First-principles data

## SrMgHf2O6 (space group P42/nmc)
r2SCAN+U, scaled to measurement results
photoluminescence (PL) emission energy of divalent manganese from r2SCAN with a Hubbard U correction: 2.47 eV